Calculated properties

Ta3MoCo2 (space group Fmm2) / EAM (force field) / lowest optical phonon at the zone centre (negative if imaginary): 83.55 cm⁻¹
Ga4BP5 (space group I-4m2) / PBEsol / lowest optical phonon at the zone centre (negative if imaginary): 79.71 cm⁻¹ / mean lattice thermal conductivity at 300 K: 35.07 W/(m K) / lattice thermal conductivity across the c axis at 300 K: 38.87 W/(m K) / mean lattice thermal conductivity at 300 K with a single isotope of each element: 36.81 W/(m K)
MgNi2Al (space group P4/mmm), +1.5% uniaxial strain along [110] / LDA / volume: 12.3 Å³/atom
RuW3CN3 (space group P-6m2) / PBEsol / density of states within about 0.2 eV of the Fermi level: 0.507 states/eV per atom
MgCd2Zn2Se5 (space group Imm2) / PBEsol / transverse speed of sound in a polycrystal: 1.939 km/s / elastic Debye temperature: 220.9 K
γ-TiCu, sheared by +1.5% between the [100] and [001] axes / PET-OMAD-S (machine-learned potential) (remark: without LO-TO splitting) / highest zone-center phonon: 304 cm-1
BeZnTe2 (space group P-4m2), uniaxial strain ε = +0.8% along [110] / PET-OMat-S (machine-learned potential) / volume: 26.1 Å³/atom
Nb3CoMo4 (space group P4/mmm) / r2SCAN+rVV10 / magnetic moment: 0.25 μB/atom
CaB2ZrS3O3 (space group P1) / r2SCAN+D3(BJ) (remark: doubtful: it includes the strain energy of another functional's geometry) / formation energy: -2.22 eV/atom
ScPd4AlGa2 (space group P4/mmm) / PBEsol (remark: without LO-TO splitting) / highest zone-center phonon: 270 cm-1
MgZn3O2S2 (space group Pmm2) / LDA (remark: doubtful: the cell and its end members may not have kept one structure) / energy of mixing from Mg2OS and Zn2OS in the Pmmn structure: -45.49 meV/atom
NbAs2 (space group C2/m), (100)-plane biaxial strain: -3% / r2SCAN / longest distance from As to its first shell of neighbours: 3.101 Å / strain normal to the (100) plane: 1.736 %
Mg3N2 (space group P63/mmc), (0001)-plane biaxial strain: +1% / PBEsol / energy relative to the unstrained cell: 2.076 meV/atom / mean in-plane stress, positive in tension: 2.686 GPa
MgV2I6 (space group C2/m) / HSE06+D3(BJ) (remark: doubtful) / hole mass (harmonic mean over directions): 2.359 m_e
Ti3Sn (space group Cmcm) / MS-PBEl (remark: doubtful: it includes the strain energy of another functional's geometry) / formation energy: -0.36 eV/atom
B5P2AsBiSb (space group P1) / GLLB-SC (remark: doubtful) / electron effective mass: 0.29 m_e